We ran BEEF-vdW on rev-vdW-DF2 geometries on an ordered monolayer of the thiol C11H22S (R-SH → RS* + H*, R = undec-10-enyl, H* on a surface anion) on uncoated AlN(101̄0) substrate (remark: this kind of calculation missed its lab check) and found that its most favourable monolayer density in terms of energy per molecule (of 2.59, 3.24 and 4.32) is 3.24 molecules/nm².
We ran BEEF-vdW on rev-vdW-DF2 geometries on an ordered monolayer of the thiol C6H6S (R-SH → RS* + ½ H2, R = phenyl) on uncoated NiAl(110) substrate (remark: this kind of calculation missed its lab check) and found that its more stable of the coverages 3.46 and 4.33 by energy per molecule is 3.46 molecules/nm².
We ran BEEF-vdW on rev-vdW-DF2 geometries on an ordered monolayer of the carboxylic acid C19H38O2 (R-COOH → RCOO* + ½ H2, R = octadecyl) on (0001) face of bare rhenium (remark: this kind of calculation missed its lab check) and found that its most favourable monolayer density in terms of energy per molecule (of 3.81, 4.36 and 5.08) is 3.81 molecules/nm².
When an ordered monolayer of the phosphonic acid C8H19O3P (R-PO(OH)2 → RPO3H* + H*, R = octyl, H* on a surface anion) on bare rutile SnO2(110) is calculated with BEEF-vdW on rev-vdW-DF2 geometries (remark: this kind of calculation missed its lab check; sensitive to the slab's thickness; at one density or more, not every molecule is bonded to the surface; at one density or more, a proton has passed between the heads, so the equation gives their average form; at one density or more, protons moved, so the layer isn't quite the equation's product), the most favourable monolayer density in terms of energy per molecule (of 2.33, 3.11 and 4.66) is 2.33 molecules/nm².
When an ordered monolayer of the phosphonic acid C7H9O3P (R-PO(OH)2 → RPO3H* + H*, R = benzyl, H* on a surface anion) on clean rutile TiO₂(110) slab is calculated with optB88-vdW on rev-vdW-DF2 geometries (remark: this kind of calculation missed its lab check; sensitive to the slab's thickness; at one density or more, not every molecule is bonded to the surface; at one density or more, protons moved, so the layer isn't quite the equation's product), the most favourable monolayer density in terms of energy per molecule (of 2.61, 3.49 and 5.23) is 2.61 molecules/nm².
When an ordered monolayer of the aminosilane C15H36N2Si (O-H* + R-SiMe2(NMe2) → O-SiMe2R* + HNMe2, R = 11-aminoundecyl) on (0001)-oriented alpha-quartz SiO₂ substrate with 9.7 geminal surface hydroxyls per nm² is calculated with rev-vdW-DF2 (remark: this kind of calculation missed its lab check), the most favourable monolayer density in terms of energy per molecule (of 1.95, 2.44 and 3.25) is 1.95 molecules/nm².
When an ordered monolayer of the carboxylic acid C7H6O2 (R-COOH → RCOO* + H*, R = phenyl, H* on a surface anion) on bare tetragonal SrTiO3(001), SrO-ended is calculated with rev-vdW-DF2 (remark: this kind of calculation missed its lab check), the most favourable monolayer density in terms of energy per molecule (of 2.2, 3.3 and 4.95) is 2.20 molecules/nm².
We ran r2SCAN+rVV10 on rev-vdW-DF2 geometries on an ordered monolayer of the thiol C7H8S (R-SH → RS* + ½ H2, R = benzyl) on (111) face of bare aluminum (remark: this kind of calculation missed its lab check) and found that its most favourable monolayer density in terms of energy per molecule (of 3.63, 4.15 and 4.84) is 3.63 molecules/nm².
When an ordered monolayer of the carboxylic acid C7H5F9O2 (R-COOH → RCOO* + ½ H2, R = 1H,1H,2H,2H-perfluorohexyl) on (110) face of bare molybdenum is calculated with rev-vdW-DF2 (remark: this kind of calculation missed its lab check; at one density or more, a carboxylate has bent over, and binds through its carbon too), the most favourable monolayer density in terms of energy per molecule (of 2.38, 2.86 and 3.58) is 2.38 molecules/nm².
We ran rev-vdW-DF2 on an ordered monolayer of the thiol C11H25NS (R-SH → RS* + ½ H2, R = 11-aminoundecyl) on (111) face of bare silver (remark: this kind of calculation missed its lab check; without the metal adatoms that real thiolates bind) and found that its most favourable monolayer density in terms of energy per molecule (of 3.97, 4.63 and 5.56) is 4.63 molecules/nm².
When an ordered monolayer of the phosphonic acid C18H39O3P (R-PO(OH)2 → RPO3H* + ½ H2, R = octadecyl) on bare Ru(0001) is calculated with r2SCAN+rVV10 on rev-vdW-DF2 geometries (remark: this kind of calculation missed its lab check), the most favourable monolayer density in terms of energy per molecule (of 3.17, 3.97 and 4.54) is 4.54 molecules/nm².
We ran r2SCAN+rVV10 on rev-vdW-DF2 geometries on an ordered monolayer of the phosphonic acid C11H23O3P (R-PO(OH)2 → RPO3H* + H*, R = undec-10-enyl, H* on a surface anion) on clean monoclinic ZrO₂(1̄11) (remark: this kind of calculation missed its lab check; at one density or more, a proton has passed between the heads, so the equation gives their average form; at one density or more, protons moved, so the layer isn't quite the equation's product) and found that its more stable of the coverages 2.25 and 4.51 by energy per molecule is 2.25 molecules/nm².
We ran r2SCAN+rVV10 on rev-vdW-DF2 geometries on an ordered monolayer of the carboxylic acid C9H18O2 (R-COOH → RCOO* + ½ H2, R = octyl) on bare tetragonal W2N(001), of the β-Mo2N type (remark: this kind of calculation missed its lab check) and found that its more stable of the coverages 3.64 and 5.46 by energy per molecule is 5.46 molecules/nm².
We ran rev-vdW-DF2 on an ordered monolayer of the sulfonic acid C6H6O3S (R-SO3H → RSO3* + H*, R = phenyl, H* on a surface anion) on clean h-La₂O₃(0001) surface (remark: this kind of calculation missed its lab check; at one density or more, includes a rearrangement of the surface) and found that its most favourable monolayer density in terms of energy per molecule (of 2.99, 3.74 and 4.99) is 3.74 molecules/nm².
When an ordered monolayer of the phosphonic acid C18H39O3P (R-PO(OH)2 → RPO3* + H2, R = octadecyl) on bare Co(0001) is calculated with rev-vdW-DF2 (remark: this kind of calculation missed its lab check), the most favourable monolayer density in terms of energy per molecule (of 3.17, 3.81 and 4.76) is 4.76 molecules/nm².
When an ordered monolayer of the thiol C11H25NS (R-SH → RS* + ½ H2, R = 11-aminoundecyl) on (100) face of bare copper is calculated with r2SCAN+rVV10 on rev-vdW-DF2 geometries (remark: this kind of calculation missed its lab check; without the metal adatoms that real thiolates bind), the most favourable monolayer density in terms of energy per molecule (of 3.94, 4.51 and 5.26) is 3.94 molecules/nm².
We ran r2SCAN+rVV10 on rev-vdW-DF2 geometries on an ordered monolayer of the phosphonic acid C6H2F5O3P (R-PO(OH)2 → RPO3H* + H*, R = pentafluorophenyl, H* on a surface anion) on adsorbate-free wurtzite-structure ZnO(101̄0) (remark: this kind of calculation missed its lab check; at one density or more, protons moved, so the layer isn't quite the equation's product) and found that its most favourable monolayer density in terms of energy per molecule (of 2.39, 2.98 and 3.98) is 2.39 molecules/nm².
We ran rev-vdW-DF2 on an ordered monolayer of the silanetriol C11H24O3Si (O-H* + R-Si(OH)3 → O-Si(OH)2R* + H2O, R = undec-10-enyl) on β-phase Si₃N₄(0001) (areal densities: OH 6.0 nm⁻², NH 6.0 nm⁻²) (remark: this kind of calculation missed its lab check; the silanes aren't cross-linked) and found that its more stable of the coverages 2 and 4 by energy per molecule is 2.00 molecules/nm².
When an ordered monolayer of the thiol C7H8S (R-SH → RS* + H*, R = benzyl, H* on a surface anion) on uncoated GaN(101̄0) substrate is calculated with rev-vdW-DF2 (remark: this kind of calculation missed its lab check), the most favourable monolayer density in terms of energy per molecule (of 2.43, 3.04 and 4.06) is 2.43 molecules/nm².
When an ordered monolayer of the phosphonic acid C6H7O3P (R-PO(OH)2 → RPO3H* + ½ H2, R = phenyl) on bare θ-TaN(0001), ending in Ta is calculated with BEEF-vdW on rev-vdW-DF2 geometries (remark: this kind of calculation missed its lab check; at one density or more, a packing with broken molecules is lower, so the layer may not last; at one density or more, not every molecule is bonded to the surface; at one density or more, a ring has leant over, and binds through its carbons; at one density or more, a proton has passed between the heads, so the equation gives their average form; at one density or more, a packing that reacted further is lower, so the layer may not last), the most favourable monolayer density in terms of energy per molecule (of 3.36, 3.84 and 4.48) is 3.84 molecules/nm².
When an ordered monolayer of the carboxylic acid C13H23F3O2 (R-COOH → RCOO* + ½ H2, R = 12,12,12-trifluorododecyl) on (111) face of bare rhodium is calculated with rev-vdW-DF2 (remark: this kind of calculation missed its lab check), the most favourable monolayer density in terms of energy per molecule (of 3.22, 4.02 and 4.6) is 4.02 molecules/nm².
We ran optB88-vdW on rev-vdW-DF2 geometries on an ordered monolayer of the phosphonic acid C12H11O3P (R-PO(OH)2 → RPO3H* + ½ H2, R = biphenyl-4-yl) on bare RuAl(110) (remark: this kind of calculation missed its lab check; r2SCAN+rVV10's magnetism here may be an artefact) and found that its more stable of the coverages 3.19 and 3.99 by energy per molecule is 3.19 molecules/nm².
We ran BEEF-vdW on rev-vdW-DF2 geometries on an ordered monolayer of the sulfonic acid C8H18O3S (R-SO3H → RSO3* + ½ H2, R = octyl) on (111) face of bare gold (remark: this kind of calculation missed its lab check; without the herringbone reconstruction) and found that its most favourable monolayer density in terms of energy per molecule (of 3.43, 3.92 and 4.58) is 4.58 molecules/nm².
When an ordered monolayer of the thiol C12H10S (R-SH → RS* + ½ H2, R = biphenyl-4-yl) on (110) face of bare tantalum is calculated with BEEF-vdW on rev-vdW-DF2 geometries (remark: this kind of calculation missed its lab check; at one density or more, a packing with broken molecules is lower, so the layer may not last), the most favourable monolayer density in terms of energy per molecule (of 3.72, 4.35 and 5.21) is 3.72 molecules/nm².
We ran BEEF-vdW on rev-vdW-DF2 geometries on an ordered monolayer of the sulfonic acid C6H6O3S (R-SO3H → RSO3* + H*, R = phenyl, H* on a surface anion) on β-Ga₂O₃, clean (010) surface (remark: this kind of calculation missed its lab check) and found that its most favourable monolayer density in terms of energy per molecule (of 1.46, 2.91 and 4.37) is 1.46 molecules/nm².
When an ordered monolayer of the amine C12H27N (R-NH2 → RNH2*, R = dodecyl) on bare α-Al₂O₃(11̄02) slab is calculated with BEEF-vdW on rev-vdW-DF2 geometries (remark: this kind of calculation missed its lab check), the more stable of the coverages 2.74 and 4.11 by energy per molecule is 2.74 molecules/nm².
When an ordered monolayer of the amine C10H6F17N (R-NH2 → RNH2*, R = 1H,1H,2H,2H-perfluorodecyl) on bare WC(0001), ending in W is calculated with BEEF-vdW on rev-vdW-DF2 geometries (remark: this kind of calculation missed its lab check), the most favourable monolayer density in terms of energy per molecule (of 2.28, 2.73 and 3.42) is 3.42 molecules/nm².
We ran optB88-vdW on rev-vdW-DF2 geometries on an ordered monolayer of the thiol C12H26S (R-SH → RS* + ½ H2, R = dodecyl) on uncoated ZrN(100) substrate (remark: this kind of calculation missed its lab check) and found that its most favourable monolayer density in terms of energy per molecule (of 3.18, 3.82 and 4.77) is 3.82 molecules/nm².
When an ordered monolayer of the carboxylic acid C8H8O2 (R-COOH → RCOO* + ½ H2, R = benzyl) on bare Pt(111) is calculated with rev-vdW-DF2 (remark: this kind of calculation missed its lab check), the most favourable monolayer density in terms of energy per molecule (of 3.75, 4.28 and 5) is 3.75 molecules/nm².
We ran BEEF-vdW on rev-vdW-DF2 geometries on an ordered monolayer of the alcohol C10H5F17O (R-OH → RO* + ½ H2, R = 1H,1H,2H,2H-perfluorodecyl) on (111) face of bare iridium (remark: this kind of calculation missed its lab check) and found that its most favourable monolayer density in terms of energy per molecule (of 2.24, 2.62 and 3.14) is 3.14 molecules/nm².
We ran BEEF-vdW on rev-vdW-DF2 geometries on an ordered monolayer of the phosphonic acid C11H23O3P (R-PO(OH)2 → RPO3H* + ½ H2, R = undec-10-enyl) on uncoated TiN(100) substrate (remark: this kind of calculation missed its lab check) and found that its most favourable monolayer density in terms of energy per molecule (of 3.2, 3.74 and 4.48) is 3.74 molecules/nm².